Computed values

Task: estimate the HSE06 on r²SCAN geometries result for an O atom (neighbours Ga at 1.92 Å (which has 5 O), In at 2.05 Å (6 O), In at 2.08 Å (6 O); H at 2.19 Å; 2.19 Å from the defect) at interstitial H (charge -1; as H on metal; nearest metals Ga at 1.5 Å, In at 2.3 Å, Ga at 2.3 Å, Ga at 3.5 Å and Ga at 3.5 Å) in a-In-Ga-O (cation ratio In:Ga = 1:5) (remark: such values missed their lab check; a learned potential made the glass; usually not the lowest form at this charge; includes a lasting rearrangement of the glass).
Answer: ¹⁷O quadrupole coupling constant (C_Q) 5.28 MHz and electric-field-gradient (EFG) asymmetry η 0.40

Q: What does RPBE//rev-vdW-DF2 give for the reaction CH3CH(CH3)OH* → CH3CH(CH2)OH* + H* on Ru(0001) precovered with 2.9 PF3 per nm² (1.02 nm² cell)?
A: The activation barrier relative to the adsorbed reactant is 0.97 eV and the transition-state energy relative to that on the clean surface, both referenced to the gas phase is 0.10 eV.

Q: What does LDA give for layered hexagonal Al0.75Sc0.25N kept flat, O substituting on 6.25% of the anion sites, with vacancies on 2.08% of the cation sites compensating (epitaxially strained to the (0001) plane of the wurtzite phase at -1% biaxial strain, single Al35Sc12N45O3 SQS) (remark: the same calculation in HSE06 missed its lab check)?
A: The theoretical bandgap energy (counting any defect levels) is 1.8 eV.

Q: What does LDA give for carbon-doped polar orthorhombic ZrO2 (space group Pca2_1), C on 3.12% of anion sites, compensating V_O on 3.12% of O sites (fully relaxed Zr32C2O60 supercell, single-domain, x_1 along the long axis and x_3 along P, with P referenced to fluorite) (remark: not checked against measurements)?
A: The 33 component of the piezoelectric stress tensor e is -0.88 C/m², the 31 component of the piezoelectric stress tensor e is 0.00 C/m², the 32 component of the piezoelectric stress tensor e is -1.07 C/m², the 15 component of the piezoelectric stress tensor e is 0.08 C/m² and the 24 component of the piezoelectric stress tensor e is 1.05 C/m².

Q: What does rev-vdW-DF2 give for Co(CO)2 on the Al/Co-terminated (110) surface of CoAl at an initial CO coverage of 6.6 nm⁻² (A = 0.91 nm²) (remark: the program warned about an electronic state; the layer rearranges into a higher form than its reference, and a lower one may exist)?
A: The net charge of the adsorbed species by Bader analysis is -0.99 e, the work function shift upon adsorption is 0.24 eV and the harmonic ν_max of the adsorbate is 2002 cm⁻¹.

Q: What does r²SCAN on r²SCAN+rVV10 geometries give for one Xe atom in GeS2 with an amorphous structure (most stable site in a single supercell, center 3.71 Å from the nearest unperturbed host atom, shortest guest–host distance d(Xe–S) = 3.74 Å) (remark: not checked against measurements; a learned potential made the glass)?
A: The insertion energy (from the gas phase, negative when bound) is -0.12 eV.

Task: estimate the r²SCAN result for interstitial C (C_i) diffusion in tetragonal tungsten silicide WSi2 (I4/mmm, #139) (2D migration within the (001) plane, highest saddle point, C with 2 Si + 2 W neighbours, host Si relaxed off-site).
Answer: lower vibrational energy ħω of C perpendicular to the migration path (host atoms fixed) 66 meV and higher vibrational energy ħω of C perpendicular to the migration path (host atoms fixed) 113 meV

Q: What does harmonic transition-state theory on rev-vdW-DF2 give for the SiHI2–H bond-breaking step SiH2I2* → SiHI2* + H* on Ni-terminated δ-Ni2Si(100) (b < a < c) with 5.7 I nm⁻² preadsorbed (A = 1.05 nm²) (remark: this method missed its lab check on clean surfaces' barriers)?
A: The log10 of the reverse reaction rate per site in s⁻¹ at unit coverages and 300 °C is 7.9 and the log₁₀ of the reaction probability per gas-surface collision at 300 °C, without blocking by the layer is 0.0.